Simulation summary

HSE06 gives Sn₂P₂S₆ (Cmc2₁) a calculated electronic band gap of 3.07 eV.

r2SCAN gives Rh9H (I4/mmm) a calculated electronic band gap of 0.00 eV.

r2SCAN gives Ba₃Lu₂O₆ (R-3c) a calculated electronic band gap of 3.70 eV.

HSEsol gives TlGaTe₂ (I4/mcm) a calculated electronic band gap of 0.76 eV. When it is measured, the band gap is 1.2 eV (indirect).

HSE06 predicts that LiInGe2P4 (I-4) has a calculated electronic band gap of 1.91 eV.

PBE gives La3Cu3Bi4 (I-43d) a calculated electronic band gap of 0.32 eV.

HSE06 predicts that KNbCl₆ (R3) has a calculated electronic band gap of 3.27 eV.

PBE predicts that Rb2CdO2 (Pbcn) has a calculated electronic band gap of 1.32 eV.

r2SCAN+rVV10 gives Tl2Cu2TiS4 (P42/mcm) a calculated electronic band gap of 1.14 eV.

HSE06 gives Sr₃Lu₈CdO₁₆ (Pm) a calculated electronic band gap of 4.15 eV.

r2SCAN+rVV10 predicts that RbCu₂I₃ (Pnma) has a calculated electronic band gap of 2.66 eV.

HSE06 gives Y₂TeSe₂ (C2/m) a calculated electronic band gap of 1.34 eV.

HSE06 predicts that KRe3O2N4 (Cm) has a calculated electronic band gap of 0.87 eV.

PBE0 predicts that RbTl₄F₅ (I4/m) has a calculated electronic band gap of 4.58 eV.

r2SCAN predicts that Na₂ZnP₂O₇ (P4₂/mnm) has a calculated electronic band gap of 4.86 eV.

HSE06 predicts that CaLa₂ZrO₆ (R3) has a calculated electronic band gap of 5.97 eV.

r2SCANh predicts that Na2Te (Fm-3m) has a calculated electronic band gap of 3.13 eV.

HSE06 gives Li₂BeB₂O₅ (C222₁) a calculated electronic band gap of 8.82 eV.

r2SCAN+rVV10 predicts that Ag2S4O13 (C2) has a calculated electronic band gap of 3.41 eV.

PBE predicts that TaReCo (Imma) has a calculated electronic band gap of 0.00 eV.

r2SCAN gives CsNa₃SiO₄ (P-1) a calculated electronic band gap of 3.67 eV.

HSE06 gives KKrTeF₇ (Cmcm) a calculated electronic band gap of 5.18 eV.

r2SCAN+D4 predicts that LaAlCO (P4/nmm) has a calculated electronic band gap of 0.34 eV.

HSE06 gives CuB9N9I (P3) a calculated electronic band gap of 3.13 eV.